DFT results

K2VAsO5 in Pma2 by HSE → calculated electronic band gap 1.91 eV
CsNaO in P4/nmm by GGA-PBE → calculated electronic band gap 0.93 eV
gypsum (CaSO$_4$·2H$_2$O) by r²SCAN → calculated electronic band gap 6.55 eV
trigonal Ag$_3$Bi$_2$Te$_3$I$_3$ in P31m, no. 157 by HSE → calculated electronic band gap 1.95 eV
Ba4Zn4Pb3Sb4 in P-42m by r²SCAN → calculated electronic band gap 0.00 eV
rhombohedral FrFeF$_6$ in R$\bar{3}$, no. 148 by r²SCAN+U → calculated electronic band gap 2.66 eV
rhombohedral La$_2$SeF$_4$ in R$\bar{3}$m, no. 166 by r²SCAN+rVV10 → calculated electronic band gap 3.44 eV
cubic FeF$_3$ in Pm$\bar{3}$m, no. 221 by r²SCAN → calculated electronic band gap 3.10 eV
triclinic MgAl$_2$H$_8$ in P1, no. 1 by r²SCAN+rVV10 → calculated electronic band gap 3.45 eV
tetragonal Si$_2$O$_3$Br$_2$ in P$\bar{4}$, no. 81 by HSE → calculated electronic band gap 6.28 eV
CaLaC4 in C2/m by r²SCAN → calculated electronic band gap 0.00 eV
hexagonal IrTeCl in P6$_3$mc, no. 186 by HSE → calculated electronic band gap 2.22 eV
orthorhombic CsCrF$_5$ in Immm, no. 71 by r²SCAN+U → calculated electronic band gap 1.51 eV
CeFeCoB6 in Imm2 by r²SCAN → calculated electronic band gap 0.00 eV
orthorhombic CaYCu$_4$ in Imm2, no. 44 by r²SCAN → calculated electronic band gap 0.00 eV
hexagonal CeIr$_2$B in P6$_2$22, no. 180 by GGA-PBE → calculated electronic band gap 0.00 eV